First-principles data

With r2SCAN on HSE06 geometries, we obtain for substitutional tellurium in Si (charge +1, spin 1/2, about Td symmetry, nucleus: Si with 3 Si at 2.34 Å and 1 Te at 2.65 Å, with the most spin, mean of 4 alike) (remark: probably depends on the cell's size; sensitive to the k-mesh; the isotropic part lacks core polarization) a ²⁹Si isotropic hyperfine coupling constant of -17.5 MHz and a ²⁹Si anisotropic hyperfine parameter b (with A∥ = a + 2b) of -10.1 MHz.